Ta3Te4 (P63/m) was studied in HSE06 hybrid DFT, where its density of states within about 0.4 eV of the Fermi energy equals 0.283 states/eV per atom.
Within DFT (PBEsol), Mg5Zr4 (I4/mmm) is found to have a single-crystal elastic constant C33 of 77.10 GPa, a single-crystal elastic constant C44 of 54.94 GPa, a VRH Poisson's ratio of 0.275, a longitudinal wave speed cL in a polycrystal of 5.003 km/s, a polycrystalline transverse sound velocity of 2.788 km/s and a ΘD (elastic) of 328.9 K.
Within HSE06 hybrid DFT, the V2CuGa(010) surface (P21/m) (film thickness 9.4 Å) is found to have a work function Φ of 3.79 eV.
the CaLa2ZrO6(010) surface (P21/c) (film thickness 6.0 Å) was studied in DFT-LDA (remark: doubtful: it includes the strain energy of another functional's geometry), where its E_surf equals 1.21 J/m^2.
InGaSSe (C2/m) was studied in HSE06+D3(BJ), where its calculated largest energy gap near the Fermi level equals 1.816 eV and its calculated ε(lowest unoccupied) − ε(highest occupied) equals 1.816 eV.
Ga7As4Sb3 (P1) was studied in HSE06 hybrid DFT, where its calculated largest energy gap near the Fermi level equals 0.607 eV and its calculated ε(lowest unoccupied) − ε(highest occupied) equals 0.607 eV.
The (11-20) surface of BaNi2Si (P63/mmc) (10.0 Å film) was studied in OFR2, where its work function Φ equals 2.67 eV.
Within mBEEF, the LaBi2Sb2(100) surface (Cmcm) (film thickness 9.0 Å) is found to have a work function Φ of 3.95 eV.
Within EAM (force field), Ag6Al (R-3) is found to have a volume of 16.9 Å3/atom.
Within PBEsol+DMFT, CrFe4Ir (F-43m) is found to have a largest screened d-shell local moment in the paramagnetic phase of 1.096 Bohr magnetons and a maximum equal-time d-shell moment of 2.438 Bohr magnetons.
Within HSE06 hybrid DFT, As_Sb⁰ (3-fold site) in a sheet of Sb3AsS6 (40-atom supercell) is found to have a calculated largest energy gap near the Fermi level of 1.556 eV and a calculated ε(lowest unoccupied) − ε(highest occupied) of 1.556 eV.
VMoP2 (P-3m1) was studied in HSE06 hybrid DFT (remark: doubtful: it includes the strain energy of another functional's geometry), where its formation energy from the elements equals -0.84 eV atom⁻¹.
Within HSE06 hybrid DFT, the CsAu2F7(001) surface (C2/c) (film thickness 12.6 Å) is found to have a ⟨dNN⟩ of 2.027 Å, a separation of the film's two opposite outermost atomic planes of 12.31 Å and a minimum nearest-neighbour distance of 1.884 Å.
Within HSE06 hybrid DFT, the zirconium disulfide(001) surface (Fd-3m) (film thickness 5.1 Å) is found to have a ⟨dNN⟩ of 2.432 Å, a separation of the film's two opposite outermost atomic planes of 2.923 Å and a minimum nearest-neighbour distance of 2.426 Å.
Vac_Ir⁰ (site 3 of 3) in W2Mo2Ir3Pt (Pmm2) (32-atom supercell, elemental reference states) was studied in SCAN+rVV10 (remark: doubtful: it includes the strain energy of another functional's geometry), where its defect formation energy equals 4.05 eV.
Sc_Zr⁰ in Sc2ZrZn (P4/mmm) (32-atom supercell) was studied in DFT (PBEsol), where its density of states within about 0.4 eV of the Fermi energy equals 1.042 states/eV per atom.
Te_S (site 2 of 3) in pentavanadium octasulfide (C2/m) (1-in-16 replacement) was studied in r2SCAN+D3(BJ)-ATM, where its net spin magnetization integrated over the cell equals 18 Bohr magnetons and its largest local spin magnetic moment μ_spin equals 1.925 Bohr magnetons.
HgZn2Se3 (Cc) was studied in DSH, where its calculated largest energy gap near the Fermi level equals 1.824 eV and its calculated ε(lowest unoccupied) − ε(highest occupied) equals 1.824 eV.
Within r2SCAN meta-GGA, P_N in Zr3GaN2 (P63/mmc) (1-in-12 replacement) is found to have an a-axis lattice constant of 3.278 Å, a c lattice constant of 19.47 Å, a mean dopant–neighbour distance over the 6 closest atoms of 2.470 Å and an atomic volume change ΔΩ/Ω0 of 2.575 %.
Within DFT (PBEsol), Cd substituting for Pd (site 1 of 6) in Co4Pd3 (P3m1) (5.56% Cd) is found to have a density of states within about 0.4 eV of the Fermi energy of 1.028 states/eV per atom, a spin polarization near EF of -65.30 %, a net spin magnetization integrated over the cell of 47.38 Bohr magnetons and a largest local spin magnetic moment μ_spin of 1.967 Bohr magnetons.
A neutral C vacancy in VZrCN (R-3m) (32-atom cell, from the pure elements) was studied in r2SCAN meta-GGA, where its defect formation energy equals 0.70 eV.
Within DFT (PBEsol), CsRbNa4Ag6P4 (P2/m) is found to have an effective mass of electrons of 0.26 m0.
B_i⁰ in Mg3Y3AuAgCu (P3) (27-atom supercell) was studied in r2SCAN meta-GGA, where its maximum host-atom displacement equals 0.273 Å.
Within PET-OMat-S (machine-learned potential), Lu_Hf in Hf2Ge (I4/mcm) (1-in-16 replacement) is found to have a substitutional energy of 0.40 eV.
P_Cu⁰ in copper thiophosphate (P-43m) (32-atom supercell) was studied in r2SCAN meta-GGA, where its density of states within about 0.4 eV of the Fermi energy equals 0.101 states/eV per atom.
Within HSE06 hybrid DFT, the (100) surface of CaPtPdGa2 (P4/nmm) (4.1 Å film) is found to have a density of states within about 0.2 eV of the Fermi energy of 0.362 states/eV per atom.
HfTi2SiO8 (Cmm2) was studied in GW (G0W0@PBE), where its calculated band gap Eg equals 3.44 eV.
Within DFT (PBEsol), the uranium sesquinitride(10-11) surface (P-3m1) (film thickness 8.3 Å) is found to have a ⟨dNN⟩ of 2.232 Å, a separation of the film's two opposite outermost atomic planes of 7.161 Å and a minimum nearest-neighbour distance of 2.169 Å.
P substituting for O (next to 2 Zr) in Ruddlesden-Popper Ba2ZrO4 (I4/mmm) (1 in 20) was studied in HSE06 hybrid DFT, where its c lattice constant equals 13.40 Å, its mean dopant–neighbour distance over the 2 closest atoms equals 2.512 Å and its atomic volume change ΔΩ/Ω0 equals 5.171 %.
the BaCu8P4(100) surface (P-1) (film thickness 15.1 Å) was studied in HISS, where its work function Φ equals 4.97 eV.
the La2Au2Al(100) surface (P4/mbm) (film thickness 11.8 Å) was studied in DFT (PBEsol), where its work function Φ equals 2.71 eV.
Within HSE06 hybrid DFT, K4SnPbSe2Te2 (Pm) is found to have a crystallographic density Dx of 3.631 g cm⁻³, a ⟨dNN⟩ of 2.970 Å, an a-axis lattice constant of 9.360 Å, a lattice parameter b of 4.526 Å, a c lattice constant of 9.919 Å and a lattice parameter β (conventional cell) of 102.9 °.